First-principles data

AgGaGe2Se6 [Cc] by DD-r²SCANH with spin-orbit coupling => theoretical band gap 2.45 eV [experiment: AgGaGe2Se6 (Fdd2): optical gap 2.16 eV (single crystal, 300 K, at fixed absorption level 300 cm-1, optical transmission)]
BiSb3Se6 [P21/m, monoclinic], (10-2) surface by the study of adsorption in HSE06+D4 (starting from r²SCAN+rVV10's structures) => adsorption energy of CO by HSE06+D4 -0.15 eV
CuGa15Si16O48 [Cm] by r²SCAN => volume 11.4 Å³ per atom
Fe3Rh3Ge2 [Pmmm, orthorhombic] by r²SCAN => mean energy of a set of vacancies 0.49 eV
PrCu2Al [Cmcm, orthorhombic] by r²SCAN => adsorption energy of H2O by r2SCAN -0.78 eV, adsorption energy of NH3 by r2SCAN -0.87 eV, adsorption energy of H2O less that of NH3 by r2SCAN 0.091 eV
Zr2MnIr3 [R-3m], neutral Ir vacancy by r²SCAN => change of the net moment by a vacancy 0.00 μB
WIr2 [Cmcm] by r²SCAN => shear modulus 205 GPa, Young's modulus 520 GPa
Co7Al [Fm-3m, cubic], (110) surface by r²SCAN => work function 4.53 eV